[r2SCAN+rVV10] monoclinic Pd₂SnRuTe₆ [#11]: volume = 24.6 Å³/atom
[r²SCAN] Zr2IrSn [Amm2]: volume = 20.9 Å³/atom
[r2SCAN+rVV10] tetragonal CuCoSe₂ [#122]: volume = 20.0 Å³/atom
[r²SCAN] tetragonal FeCoB [#127]: volume = 8.9 Å³/atom
[r2SCAN+rVV10] CaAs2O6 [P-31m]: volume = 11.4 Å³/atom
[r2SCAN+U] triclinic RbCo₅Ti₅F₃₆ [#2]: volume = 19.7 Å³/atom
[r2SCAN+rVV10] Pr2Cd3Sb4 [P21/m]: volume = 30.6 Å³/atom
[r²SCAN] triclinic Sr₂RuIO₆ [#2]: volume = 15.5 Å³/atom